First-principles data

Task: estimate the HSE06 result for the (100) surface of K2NaO4Sb (space group I-4, no. 82) (d_slab = 12.2 Å).
Answer: valence band maximum below the vacuum level 7.18 eV

Q: What does HISS give for Ba3BiO (space group Pm-3m, no. 221) (remark: doubtful)?
A: The N(E) within ~0.4 eV of EF is 0.541 states/eV per atom.

Q: What does PBEsol+SOC give for a neutral native Cl interstitial in Cl6GeKV (space group P312, no. 149) (27-atom supercell)?
A: The total spin magnetic moment of the cell is 4.999 Bohr magnetons, the max. atomic spin moment ms is 1.692 Bohr magnetons and the magnitude of the largest atomic orbital magnetic moment is 0.074 Bohr magnetons.

Task: estimate the HSE06 result for the (11-20) surface of Ti2InN (space group R3m) (7.6 Å film) (remark: doubtful: it includes the strain energy of another functional's geometry).
Answer: E_surf 1.86 J/m²

Q: What does PBEsol give for a Nb substitutional on Zr in AgAuMgZr (space group F-43m, no. 216) (1 of 8 replaced)?
A: The N(E) within ~0.4 eV of EF is 0.451 states/eV per atom.

Task: estimate the OFR2 result for a neutral Te vacancy (site 2 of 8) in Bi4Sb2SeTe8 (space group P3m1) (45-atom cell, from the pure elements) (remark: doubtful: it includes the strain energy of another functional's geometry).
Answer: energy of formation 1.83 eV

Task: estimate the HSE06 result for AgAl4Ni3 (space group P4/mmm, no. 123).
Answer: N(E) within ~0.2 eV of EF 0.241 states/eV per atom

Q: What does r2SCAN give for CrRh5 (space group Cmmm)?
A: The lattice parameter along the a axis is 3.784 Å, the unit-cell parameter b is 11.39 Å, the unit cell dimension c is 3.788 Å, the ρ is 11.52 g/cm³, the mean nearest-neighbour (NN) spacing is 2.663 Å and the minimum distance between any two atoms is 2.657 Å.